Computed values

Crystal, System, Functional, "Nearest-neighbour distance d_NN of Rh (neighbour: S), charge +1 [Å]", Magnitude of the Rh displacement from its lattice site for defect charge +1 [Å], "Nearest-neighbour distance d_NN of Rh (neighbour: S), charge 0 [Å]", Magnitude of the Rh displacement from its lattice site for defect charge 0 [Å], "Nearest-neighbour distance d_NN of Rh (neighbour: S), charge -1 [Å]", Magnitude of the Rh displacement from its lattice site for defect charge -1 [Å]
rock-salt PbS, Rh_Pb, DD-RSH-CAM, 2.43, 0.01, 2.48, 0.02, 2.53, 0.64